{"formula": "orthorhombic RbFeO₂", "xc": "r2SCAN+U", "magnetic moment [μB/atom]": 0.0}
{"formula": "Mg₂RhBi₂", "sg": "I4₁/amd, tetragonal", "xc": "r2SCAN+rVV10", "interband ε2 (3 eV)": 10, "interband ε2 (5 eV)": 7.3}
{"formula": "NbFe2Ru", "sg": "F-43m", "xc": "r²SCAN", "shear modulus [GPa]": 83.6, "Young's modulus [GPa]": 221, "Poisson ratio": 0.32, "density [g/cm³]": 9.18, "hydrostatic bulk modulus [GPa]": 211, "universal anisotropy index": 0.15}
{"formula": "Li4Tl3Pb", "sg": "I4/mmm", "xc": "r²SCAN", "nearest neighbours (Li–Tl) [Å]": 3.00, "nearest neighbours (Li–Pb) [Å]": 3.02}
{"formula": "L12 TmTl₃", "xc": "r²SCAN", "field gradient Vzz (Tm) [×10²¹ V/m²]": 0.00, "field gradient Vzz (Tl) [×10²¹ V/m²]": 28.7, "field gradient's asymmetry (Tl)": 0.00}
{"formula": "Rb2AcF6", "sg": "Immm", "xc": "r²SCAN", "formation energy [eV/atom]": -3.3}
{"formula": "TiO(IO₃)₂", "sg": "Cmc2₁, orthorhombic", "xc": "r2SCAN+rVV10", "distance to the next valence band [eV]": 0.00}
{"formula": "Mn₃OCl₅", "sg": "P1̄, triclinic", "xc": "r2SCAN+U+rVV10", "energy above hull [meV/atom]": 116, "density [g/cm³]": 3.19}
{"formula": "Pu₂Rh₃As", "sg": "R3̄m, rhombohedral", "xc": "r²SCAN", "field gradient Vzz (Rh) [×10²¹ V/m²]": 4.92, "field gradient's asymmetry (Rh)": 0.42, "field gradient Vzz (As) [×10²¹ V/m²]": 0.81, "field gradient's asymmetry (As)": 0.57, "quadrupole coupling size (As) [MHz]": 6.12, "highest NQR line (As) [MHz]": 3.22}
{"formula": "Na₈Cu₅O₁₀", "sg": "Cm, monoclinic", "xc": "r²SCAN", "hole mass (along b) [m_e]": 6.5}
{"formula": "Ba2SrAu6", "sg": "P6/mmm", "xc": "r²SCAN", "interband ε2 (3 eV)": 5.9, "interband ε2 (5 eV)": 5.3}
{"formula": "Li₅Cu₄P₆", "sg": "Immm, orthorhombic", "xc": "r²SCAN", "absorption of a small sphere in water (400 to 700 nm) [μm²/μm³]": 9.5, "absorption of a small sphere in water (700 to 1350 nm) [μm²/μm³]": 17}